Computed values

Task: estimate the DFT-HSE06 result for Li on a lattice site in cubic C [#227] (charge +1, spin 1, about C3v symmetry, nucleus: Li with 10 C at 1.73 to 2.43 Å, part of the defect, 1.73 Å from the atom with the most spin) (remark: may be spin-contaminated).
Answer: principal ⁷Li hyperfine value (smallest in size) 63.3 MHz, principal ⁷Li hyperfine value (middle in size) 83.0 MHz and principal ⁷Li hyperfine value (largest in size) 83.0 MHz

Task: estimate the DFT-r2SCAN result for Zn on Al's site next to a vacancy of Al in wurtzite AlN [P63mc] (net spin 3 μB at charge +1 and 2 μB at charge 0) (remark: the same atoms are lower as another defect; the spin is unsure; may be a broken-symmetry spin state; from an extrapolated curve; such values missed their lab check).
Answer: relaxation energy (charge +1, from the geometry of charge 0) 0.41 eV and Huang Rhys factor (charge +1, from the geometry of charge 0) 6.9

Task: estimate the r2SCAN+rVV10 result for the reaction O-SiH2(NEt2)* + O3 → O-SiH2(NEtCHMe-OOOH)* (oxidant's insertion; following O-H* + SiH2(NEt2)2 → O-SiH2(NEt2)* + HNEt2; the grafted Si is bonded to one O of the surface) on α-cristobalite SiO2(101) with 4.9 single silanols per nm² (1.63 nm² cell) (remark: not checked against measurements; one determinant describes ozone poorly; other bonds change too).
Answer: activation barrier (from an intermediate) 0.21 eV, transition-state energy (relative to the separated reactants) -0.35 eV and reverse barrier 1.85 eV

Q: What does RPBE on rescaled r2SCAN geometries give for B trapped at a vacancy of Al in V2AlC [P63/mmc] (B next to 6 V and 6 Al, including the vacancy's formation, B taken from α-rhombohedral B, removed Al referred to the pure element) (remark: not checked against measurements)?
A: The solution energy (without zero-point energy) is 2.14 eV.

Task: estimate the r2SCAN+rVV10//rev-vdW-DF2 result for HI on MeCp-covered Ir(111) (MeCp coverage 1.9 nm⁻²) (supercell area of 1.61 nm²) (remark: the same calculation in rev-vdW-DF2 missed its lab check on clean surfaces).
Answer: adsorption energy (negative if bound) -0.62 eV

Q: What does rev-vdW-DF2 give for an ordered monolayer of the carboxylic acid C19H38O2 (R-COOH → RCOO* + ½ H2, R = octadecyl) on bare Pt(111) (4.28 molecules per nm², 2 per cell) (remark: not checked against measurements)?
A: The reaction energy per molecule (from the uncoated surface and the gas, negative if favourable) is -1.72 eV, the reaction energy per area (from the uncoated surface and the gas, negative if favourable) is -7.4 eV/nm² and the work function of the uncoated surface is 5.98 eV.

Q: What does PBEsol ΔSCF on r2SCAN+rVV10 geometries give for an Al atom (bonded to 3 Cl, and to N of the surface) of intact adsorbed AlCl3 on TiN(111) with a full NH adlayer extending the nitrogen sublattice (coverage 1.08 × 10¹⁴ cm⁻²) (remark: not checked against measurements; an idealized termination; a bond of the surface opens)?
A: The core-level Al 2p3/2 binding-energy shift (relative to Al bonded to 3 Cl in gaseous AlCl3, after adding the adsorbate-free surface's work function) is -5.56 eV.

Q: What does BEEF-vdW on rev-vdW-DF2 geometries give for an ordered monolayer of the amine C18H39N (R-NH2 → RNH2*, R = octadecyl) on unmodified NiAl (110) surface (remark: not checked against measurements; a small difference, which magnifies errors)?
A: The reaction energy per added molecule (on going from 3.46 to 4.33 per nm², negative if favourable) is -1.7 eV.

Task: estimate the DFT-PBEsol result for the band of the Ru-C stretch of C bonded to three C and Ru (mixed with the antisymmetric Ru-C stretch of CH bonded to two C and Ru; one mode per cell) at the reacting site after the step O-H* + Ru(EtCp)2 → O-Ru(EtCp)* + EtCpH on hydroxyl-covered (0001) face of alpha-Al₂O₃ with 15.3 bridged OH groups/nm² (1.4 nm² surface cell) (remark: the product may have lower forms).
Answer: mean length of the stretching bonds 2.101 Å

Q: What does DFT-r2SCAN give for an O atom (bonded to 3 In and 1 Zn at 1.92 to 2.47 Å) in amorphous InZnO_x (In/Zn = 2/1) (undefected host, quenched structure no. 5) (remark: such values missed their lab check; a learned potential made the glass)?
A: The quadrupole coupling C_Q of ¹⁷O is 1.16 MHz and the field-gradient asymmetry η is 0.45.

Task: estimate the DFT-r2SCAN result for Ti at the Ru(0001)/O-terminated α-quartz SiO₂(0001) coincidence interface (energetically preferred site, 0.82 nm² of interface per solute atom, 13:4 surface cells matched at 13.9°, mismatch strain of -0.9% and -0.9% taken up by SiO₂) (remark: an idealized interface, with no sites tried inside the SiO2).
Answer: shortest Ti-Ru distance from the solute 2.37 Å and Voronoi volume of the Ti solute 10.9 Å³

Q: What does r2SCAN+rVV10 give for the band of the antisymmetric C-H stretch of CH2 bonded to C and S (mixed with the antisymmetric C-H stretch of CH3 bonded to C; one mode per cell) at the reacting site after the step EtSH → SEt* + H* (EtSH dissociates at a bond to H) on bare tungsten (110) substrate (1.1 nm² surface cell) (remark: not checked against measurements; the product may have lower forms)?
A: The infrared intensity (per cell, field normal to the surface) is 0.3 km/mol.

Task: estimate the r2SCAN-D4/SMD//B3LYP-D4 result for the breaking of the Si-Ge bond in a cluster model of SiGe, SiH₂(GeH₃)-GeH₃, on reaction with HF in the aqueous phase (with 4 extra explicit water molecules and 1 M etchant, via an associative route) (remark: this method missed its lab check; the change with temperature is unreliable; a structure keeps a stray imaginary mode; ωB97M-V's barriers for Ge and SiGe are far above those from measured etch rates).
Answer: log10 of the Eyring rate per bond in s⁻¹ (80 °C, 1 mol/L of etchant) -2.5

Task: estimate the DFT-r2SCAN result for Pca2₁ HfO₂ with 6.25% Y on cation sites, compensated by vacancies on 1.56% of O sites ((111) film under +3% biaxial strain, one quasirandom Hf₃₀Y₂O₆₃ supercell, lowest of the unconstrained polarization-reversal paths found, 32 f.u. reversed) (remark: not checked against measurements).
Answer: switching barrier 19.0 meV per formula unit

Task: estimate the DFT-r2SCAN result for Al on Hf's site next to a vacancy of O in monoclinic HfO2 [P21/c] (on the O site with 3 Hf neighbours at a mean 2.08 Å, net spin 0 μB at charge +1 and 1 μB at charge 0) (remark: the host also self-traps holes; such barriers missed their lab check, and real ones can be far lower).
Answer: classical capture barrier from the configuration-coordinate curves (hole capture at charge 0) 1.39 eV and Marcus capture barrier (hole capture at charge 0) 1.27 eV

Task: estimate the HSE06 ΔSCF on r2SCAN geometries result for a random atom in amorphous mixed oxide of indium, gallium and zinc in the atomic proportions 1:3:6 (pristine) (remark: not checked against measurements; a learned potential made the glass).
Answer: core-level O 1s binding-energy shift (relative to its element's mean in the defect-free film, mean over the 6 sites where it's bonded to 1 In and 3 Zn) -0.36 eV, core-level O 1s binding-energy shift (relative to its element's mean in the defect-free film, mean over the 3 sites where it's bonded to 4 Zn) -0.06 eV, core-level Zn 2p binding-energy shift (relative to its element's mean in the defect-free film, mean over 16 sites) 0.05 eV, core-level Zn 2p binding-energy shift (relative to its element's mean in the defect-free film, lowest of 16 sites) -0.53 eV, core-level Zn 2p binding-energy shift (relative to its element's mean in the defect-free film, highest of 16 sites) 0.62 eV and scatter (1σ) of the core-level Zn 2p binding-energy shift (over 16 sites) 0.34 eV